First-principles data

## rock salt MgS (Fm-3m, cubic)
Boltzmann equation in r2SCAN+rVV10 results
share of the lattice thermal conductivity that is tunnelling between modes at 300 K by the Boltzmann equation in r2SCAN: 0.98 %
ratio of the best direction's lattice thermal conductivity to the worst's at 300 K by the Boltzmann equation in r2SCAN: 1.00
lattice thermal conductivity in its worst direction at 300 K by the Boltzmann equation in r2SCAN: 19.05 W/(m K)
mean width of the phonons, as a share of their frequency, at 300 K by the Boltzmann equation in r2SCAN: 1.21 %
mean lattice thermal conductivity in r2SCAN with dispersion forces at 300 K: 19.1 W/(m K)

## orthorhombic La6CoHg2 (Amm2, orthorhombic), (131) slab, spin polarization neglected
r2SCAN results
surface energy: 0.78 J/m2

## wolframite InTaO4 (P2/c, monoclinic)
r2SCAN results
density: 8.23 g/cm³
energy above competing phases: -58 meV/atom
cohesive energy: 6.25 eV/atom

## RbCd4P3 (P4/mmm), (001) surface
r2SCAN+rVV10 results
remark: may be polar
surface energy: 0.75 J/m2